DFT results

a short-circuited W(110)/Hf0.5Zr0.5O2(001)/W(110) capacitor with a polar Pca2_1 film (8 cation planes thick, ordered alloy, bcc W strained to fit the film, abrupt single-domain model, polarization counted from cubic fluorite, with Zr in place of all the outermost cations at its top interface, polarized toward the top interface, at the interface that the polarization points away from) was studied in r2SCAN+rVV10 (remark: not checked against measurements), where its interlayer spacing between the last cation layer of the film and the first electrode layer equals 2.80 Å, its buckling of the first electrode layer equals 0.24 Å, its electrode Bader charge (half nearest the interface) equals 3.29 e/nm², its average Bader charge of the film's outermost O atoms equals -1.26 e and its max. height of film O above the film's terminating cation layer equals 1.50 Å.